With r2SCAN, we obtain for zirconium iron germanide (ZrFe₅Ge) (P4/nmm) (remark: the magnetic order is undecided) a total magnetic moment per atom of 1.89 Bohr magnetons per atom. Calculations on the (111) surface of Tc2SBr2Cl4 (C2/m) with r²SCAN+rVV10 (remark: perhaps lowered by a distortion) yield a surface energy per unit area of 0.36 J/m^2. Calculations on KFeO2 (I-42d) with r2SCAN yield a total magnetic moment per atom of 0.00 Bohr magnetons per atom. With r2SCAN, we obtain for TmFePt₄ intermetallic (F-43m) a volume of 17.3 Å3/atom. With r2SCAN, we obtain for platinum silicide (Pt₄Si) (I4/mmm) a total magnetic moment per atom of 0.00 Bohr magnetons per atom. Calculations on MgCoTe3 (C2/m) with r²SCAN+rVV10 yield a formation energy from the elements of -0.37 eV per atom. Calculations on La5CeTh9 (P3m1) with r²SCAN+rVV10 yield a formation energy from the elements of 0.03 eV per atom. With r²SCAN+U, we obtain for cobalt zirconium ruthenium oxide (CoZrRuO₆) (Pna2₁) a total magnetic moment per atom of 0.00 Bohr magnetons per atom. With r²SCAN+U, we obtain for nickel(III) fluoride (C2/c) a volume of 10.7 Å3/atom. Calculations on zirconium ruthenium oxide (ZrRuO₄) (Cmmm) with r2SCAN yield a maximum local moment m_max of 1.12 μB, a μ_0M_s of 0.00 T and a FM stabilisation energy against the most favourable competing order of -106 meV per magnetic atom. With r2SCAN, we obtain for manganese iron germanide (Mn₃FeGe₃) (P4/nmm) a density of 6.93 g/cm3, an E_hull (compound itself excluded from the hull) of 157 meV atom⁻¹, an energy of cohesion of 3.72 eV per atom and a total DOS at the Fermi energy of 0.62 per eV per atom. Calculations on lanthanum cobalt silicide (LaCoSi) (P4/nmm) (double counting: fixed, bands: pbesol, kelvin: 600) with PBEsol+DMFT at 600 K with a fixed double counting, paramagnetic yield a DMFT-calculated electronic gap of the paramagnet of 0.0 eV, a m*/m_band (DMFT) of 1.58, an electronic specific heat coefficient γ per formula unit from dynamical mean-field theory of 11.4 mJ/(mol K²), a largest long-lived local moment along one axis in paramagnetic DMFT of 0.32 μB and a maximum root-mean-square z component of the instantaneous local moment in DMFT of 1.43 μB. Calculations on lithium magnesium iron oxide (Li₂MgFe₂O₅) (R-3m) with r²SCAN+U (remark: the magnetic order is undecided) yield a maximum local moment m_max of 3.84 μB, a μ_0M_s of 0.04 T, a Fermi-level spin polarization magnitude of 44 % and a FM stabilisation energy against the most favourable competing order of -114.1 meV per magnetic atom. With r²SCAN+U, we obtain for the (103) surface plane of gadolinium nickel oxide (Gd₂Ni₂O₅) (P4/mmm) (remark: perhaps lowered by a distortion) a surface energy per unit area of 0.60 J/m^2. With HSE06, we obtain for K3Si3N5 (P-1) a calculated minimum direct band gap of 3.78 eV, a density of 3.00 g/cm3 and an E_hull (compound itself excluded from the hull) of 143 meV atom⁻¹. With HSEsol, we obtain for lithium mercury sulfide (Li₄HgS₃) (P-4m2) a formation energy from the elements of -1.15 eV per atom. With r2SCAN, we obtain for Ca2TiSe4 (Cm) a calculated Eg of 0.00 eV. With r²SCAN+rVV10, we obtain for ordered AlSb₀.₈P₀.₂ (P2₁) a density of 3.99 g/cm3, an E_hull (compound itself excluded from the hull) of 23 meV atom⁻¹ and an energy of cohesion of 3.66 eV per atom. Calculations on indium niobium oxide (In₂NbO₅) (Pnma) with r2SCAN yield a calculated Eg of 0.00 eV. With r²SCAN+rVV10, we obtain for Ru₂SiO₇ (P2₁) a total magnetic moment per atom of 0.00 Bohr magnetons per atom. With r2SCAN, we obtain for lithium copper aluminum telluride (LiCu₅Al₆Te₁₂) (P222₁) a modulus of elasticity in shear of 25 GPa and an elastic modulus of 64 GPa. Calculations on SrAl2Sb2O7 (R32) with r2SCAN yield a density of 4.26 g/cm3, an E_hull (compound itself excluded from the hull) of 25 meV atom⁻¹ and an energy of cohesion of 5.36 eV per atom. With r²SCAN+U, we obtain for barium bismuth cobalt oxide (Ba₂BiCoO₅) (Pbcm) a volume of 16.3 Å3/atom. Calculations on Zn₄PF₅ (I4/mcm) with r²SCAN+rVV10 yield a density of 5.18 g/cm3, an E_hull (compound itself excluded from the hull) of 175 meV atom⁻¹, an energy of cohesion of 3.32 eV per atom and a total DOS at the Fermi energy of 0.06 per eV per atom.